Within r2SCAN-D4/SMD//B3LYP-D4 with no outer waters, aqueous F⁻ association ([InF<sub>3</sub>(H<sub>2</sub>O)<sub>4</sub>] + F⁻ = [InF<sub>4</sub>(H<sub>2</sub>O)<sub>2</sub>]⁻ + 2 H<sub>2</sub>O) (remark: the same calculation in ωB97M-V/SMD missed its lab check; the method's mean absolute error on like measurements is 8.8 log units) is found to have a binding constant expressed as log10 K at 25 °C of 17.6.
Within ωB97M-V/SMD//B3LYP-D4 with 12 explicit outer waters, the solution-phase equilibrium C<sub>2</sub>O<sub>4</sub>²⁻ + [Sn(H<sub>2</sub>O)<sub>5</sub>]²⁺ ⇌ [Sn(C<sub>2</sub>O<sub>4</sub>)(H<sub>2</sub>O)<sub>2</sub>]⁰ + 3 H<sub>2</sub>O (solvent: water) (ligand, in any protonation state: oxalate) (remark: this method missed its lab check; the method's mean absolute error on like measurements is 1.8 log units) is found to have a binding constant expressed as log10 K at 25 °C of 6.2 and a standard Gibbs free energy change for the reaction at 25 °C of -35.5 kJ mol⁻¹.
Within ωB97M-V/SMD//B3LYP-D4 with no outer waters, the displacement of one H<sub>2</sub>O from aqueous [In(H<sub>2</sub>O)<sub>6</sub>]³⁺ by HPO<sub>4</sub>²⁻ to form [In(HPO<sub>4</sub>)(H<sub>2</sub>O)<sub>5</sub>]⁺ (ligand, in any protonation state: phosphate) (remark: this method missed its lab check; the method's mean absolute error on like measurements is 8.1 log units) is found to have a binding constant expressed as log10 K at 25 °C of 21.2 and a standard Gibbs free energy change for the reaction at 25 °C of -121.3 kJ mol⁻¹.
the reaction of [Ru(NH<sub>3</sub>)<sub>2</sub>(H<sub>2</sub>O)<sub>4</sub>]²⁺ with NH<sub>3</sub> in water to give [Ru(NH<sub>3</sub>)<sub>3</sub>(H<sub>2</sub>O)<sub>3</sub>]²⁺ and H<sub>2</sub>O was studied in PBE0-D3(BJ)/SMD//B3LYP-D4 with no outer waters (remark: the same calculation in ωB97M-V/SMD missed its lab check; the method's mean absolute error on like measurements is 8.8 log units), where its binding constant expressed as log10 K at 25 °C equals 9.9.
complex formation in water (C<sub>3</sub>H<sub>6</sub>NO<sub>3</sub>⁻ + [Al(H<sub>2</sub>O)<sub>6</sub>]³⁺ ⇌ [Al(C<sub>3</sub>H<sub>6</sub>NO<sub>3</sub>)(H<sub>2</sub>O)<sub>4</sub>]²⁺ + 2 H<sub>2</sub>O) (ligand, in any protonation state: L-serinate) was studied in PBE0-D3(BJ)/SMD//B3LYP-D4 with no outer waters (remark: the same calculation in ωB97M-V/SMD missed its lab check; the method's mean absolute error on like measurements is 8.8 log units), where its binding constant expressed as log10 K at 25 °C equals 20.6.
Within DLPNO-CCSD(T)/CBS//B3LYP-D4 plus ωB97M-V/SMD solvation with no outer waters, the binding of H<sub>2</sub>NSO<sub>3</sub>⁻ to [Cu(H<sub>2</sub>O)<sub>4</sub>]⁺ in water to form [Cu(H<sub>2</sub>NSO<sub>3</sub>)(H<sub>2</sub>O)<sub>3</sub>] and H<sub>2</sub>O (ligand, in any protonation state: sulfamate) (remark: the same calculation in ωB97M-V/SMD missed its lab check; the method's mean absolute error on like measurements is 9.5 log units) is found to have a binding constant expressed as log10 K at 25 °C of 4.0.
Within ωB97M-V/C-PCM//B3LYP-D4 with no outer waters, the aqueous equilibrium [Au(H2O)4]³⁺ + C3H2O4²⁻ ⇌ [Au(C3H3O4)(OH)(H2O)2]⁺ + H2O (ligand, in any protonation state: malonate) (remark: the same calculation in ωB97M-V/SMD missed its lab check) is found to have a binding constant expressed as log10 K at 25 °C of 68.8.
H<sub>3</sub>SiO<sub>4</sub>⁻ binding to [Ce(H<sub>2</sub>O)<sub>8</sub>]³⁺ in water (giving [Ce(H<sub>3</sub>SiO<sub>4</sub>)(H<sub>2</sub>O)<sub>7</sub>]²⁺ + H<sub>2</sub>O) (ligand, in any protonation state: silicate) was studied in ωB97M-V/C-PCM//B3LYP-D4 with no outer waters (remark: the same calculation in ωB97M-V/SMD missed its lab check), where its binding constant expressed as log10 K at 25 °C equals 22.7.
H<sub>3</sub>SiO<sub>4</sub>⁻ binding to [Fe(H<sub>2</sub>O)<sub>6</sub>]³⁺ in water (giving [Fe(H<sub>3</sub>SiO<sub>4</sub>)(H<sub>2</sub>O)<sub>5</sub>]²⁺ + H<sub>2</sub>O) (ligand, in any protonation state: silicate) was studied in PBE0-D3(BJ)/SMD//B3LYP-D4 with no outer waters (remark: the same calculation in ωB97M-V/SMD missed its lab check; the method's mean absolute error on like measurements is 8.8 log units), where its binding constant expressed as log10 K at 25 °C equals 24.2.
[Zn(HO<sub>2</sub>)(H<sub>2</sub>O)<sub>5</sub>]⁺(aq) + HO<sub>2</sub>⁻(aq) ⇌ [Zn(HO<sub>2</sub>)<sub>2</sub>(H<sub>2</sub>O)<sub>3</sub>](aq) + 2 H<sub>2</sub>O (ligand, in any protonation state: peroxide) was studied in PBE0-D3(BJ)/SMD//B3LYP-D4 with no outer waters (remark: the same calculation in ωB97M-V/SMD missed its lab check; the method's mean absolute error on like measurements is 8.8 log units), where its binding constant expressed as log10 K at 25 °C equals 10.5.
the formation of [AlF<sub>2</sub>(H<sub>2</sub>O)<sub>4</sub>]⁺ from [AlF(H<sub>2</sub>O)<sub>5</sub>]²⁺ and F⁻ in water with loss of H<sub>2</sub>O was studied in ωB97M-V/SMD//B3LYP-D4 with 12 explicit outer waters (remark: this method missed its lab check; the method's mean absolute error on like measurements is 1.8 log units), where its binding constant expressed as log10 K at 25 °C equals 5.2 and its standard Gibbs free energy change for the reaction at 25 °C equals -29.6 kJ mol⁻¹.
Within PBE0-D3(BJ)/SMD//B3LYP-D4 with no outer waters, the formation of [BiCl<sub>2</sub>(H<sub>2</sub>O)<sub>6</sub>]⁺ from [BiCl(H<sub>2</sub>O)<sub>7</sub>]²⁺ and Cl⁻ in water with loss of H<sub>2</sub>O (remark: the same calculation in ωB97M-V/SMD missed its lab check; the method's mean absolute error on like measurements is 8.8 log units) is found to have a binding constant expressed as log10 K at 25 °C of 9.7.
Within ωB97M-V/SMD//B3LYP-D4 with 12 explicit outer waters plus a DLPNO-CCSD(T) correction found without them, the aqueous equilibrium [Zn(H2O)6]²⁺ + CHO2⁻ ⇌ [Zn(CHO2)(H2O)5]⁺ + H2O (ligand, in any protonation state: formate) (remark: the same calculation in ωB97M-V/SMD missed its lab check; the method's mean absolute error on like measurements is 2.3 log units) is found to have a binding constant expressed as log10 K at 25 °C of 3.4.
the aqueous-phase ligand exchange [Cu(C<sub>6</sub>H<sub>4</sub>O<sub>2</sub>)(H<sub>2</sub>O)<sub>2</sub>] + C<sub>6</sub>H<sub>4</sub>O<sub>2</sub>²⁻ → [Cu(C<sub>6</sub>H<sub>4</sub>O<sub>2</sub>)<sub>2</sub>]²⁻ + 2 H<sub>2</sub>O (ligand, in any protonation state: catecholate) was studied in PBE0-D3(BJ)/SMD//B3LYP-D4 with 12 explicit outer waters (remark: the same calculation in ωB97M-V/SMD missed its lab check; the method's mean absolute error on like measurements is 2.2 log units; a ligand is largely a radical, so the oxidation state is only formal), where its binding constant expressed as log10 K at 25 °C equals 15.3.
Within LC-ωPBE-D3(BJ)/SMD//B3LYP-D4 with no outer waters, the displacement of one H<sub>2</sub>O from aqueous [Ru(H<sub>2</sub>O)<sub>6</sub>]³⁺ by C<sub>4</sub>H<sub>4</sub>O<sub>4</sub>²⁻ to form [Ru(C<sub>4</sub>H<sub>5</sub>O<sub>4</sub>)(OH)(H<sub>2</sub>O)<sub>4</sub>]⁺ (ligand, in any protonation state: succinate) (remark: the same calculation in ωB97M-V/SMD missed its lab check; the method's mean absolute error on like measurements is 8.8 log units) is found to have a binding constant expressed as log10 K at 25 °C of 26.2.
Within ωB97M-V/SMD//B3LYP-D4 with no outer waters, the reaction [Fe(H<sub>2</sub>O)<sub>6</sub>]³⁺ + F⁻ ⇌ [FeF(H<sub>2</sub>O)<sub>5</sub>]²⁺ + H<sub>2</sub>O in aqueous solution (remark: this method missed its lab check; the method's mean absolute error on like measurements is 8.1 log units) is found to have a binding constant expressed as log10 K at 25 °C of 25.4 and a standard Gibbs free energy change for the reaction at 25 °C of -145.1 kJ mol⁻¹.